First-principles data

1. zinc-blende InP (F-43m), Si on In's site next to a vacancy of In, in the lowest form on its migration path: PBEsol (remark: the same calculation in r2SCAN missed its lab check) lowest principal value of the elastic dipole tensor for q = -2, E_F = E_VBM (positive = expansive) -19.1 eV, intermediate principal value of the elastic dipole tensor (positive = expansive) for charge state -2, Fermi level at the VBM -18.6 eV, maximum eigenvalue of the elastic dipole tensor P_ij for q = -2 and E_F = E_VBM (positive = expansive) -15.8 eV